Computed values

At the r2SCAN meta-GGA level, BIn$_2$Ir$_4$Mg$_2$ (space group I4/mmm, No. 139) shows a D(E$_F$) with spin-orbit interaction of 0.24 per eV per atom. According to r2SCAN meta-GGA, Hf$_5$IrZn$_4$ (space group P4/mmm, No. 123) has a D(E$_F$) with spin-orbit interaction of 0.32 per eV per atom and a cohesive energy per atom with spin-orbit coupling (SOC) of 4.63 eV/atom. At the r2SCAN+rVV10 level, Au$_2$GaInSe$_4$ (space group I$\bar{4}$, No. 82) shows a D(E$_F$) with spin-orbit interaction of 0.007 per eV per atom. At the r2SCAN meta-GGA level, Au$_2$GeMg$_4$ (space group R$\bar{3}$m, No. 166) shows a D(E$_F$) with spin-orbit interaction of 0.29 per eV per atom. At the r2SCAN meta-GGA level, Al$_2$Ta$_3$ (space group P4$_1$32, No. 213) shows a D(E$_F$) with spin-orbit interaction of 0.55 per eV per atom and a cohesive energy per atom with spin-orbit coupling (SOC) of 6.26 eV/atom. At the r2SCAN meta-GGA level, LiScTl$_2$ (space group P4/mmm, No. 123) shows a D(E$_F$) with spin-orbit interaction of 0.48 per eV per atom. According to r2SCAN meta-GGA, Ni$_{13}$Pt$_3$ (space group Amm2, No. 38) has a D(E$_F$) with spin-orbit interaction of 1.25 per eV per atom and a cohesive energy per atom with spin-orbit coupling (SOC) of 4.72 eV/atom. At the r2SCAN meta-GGA level, AlMg$_2$Pt (space group P6$_3$/mmc, No. 194) shows a D(E$_F$) with spin-orbit interaction of 0.26 per eV per atom and a cohesive energy per atom with spin-orbit coupling (SOC) of 3.79 eV/atom.